Compound  Symmetry  System  Functional  Shortest interatomic distance from Na in the bulk crystal (charge state +1) [Å]  q_Löwdin(Na), bulk, defect charge +1 [e]
gallium mononitride  P63mc  interstitial Na atom at an edge-type threading dislocation (a-type), Burgers vector 1/3⟨11-20⟩, line along [0001], glide plane (1-100), core structure: 8 ring, one defect per 10.4 Å of line  r²SCAN  2.13  0.87